Crystal	System	Theory	Calculated band gap E_g [eV]
MoV₃	(100) thin film, about 9 Å thick ({100} on the underlying cubic axes)	HISS	0.00